Calculated properties

Task: estimate the r2SCAN meta-GGA result for CrMnNi₁₄ [P4/mmm].
Answer: absolute value of the nuclear quadrupole coupling constant of manganese 3.53 MHz and highest ν_NQR(Mn) 1.06 MHz

Q: What does r2SCAN meta-GGA give for NiPt₂Zn [Pmmm]?
A: The absolute value of the nuclear quadrupole coupling constant of zinc is 6.90 MHz and the highest ν_NQR(Zn) is 1.92 MHz.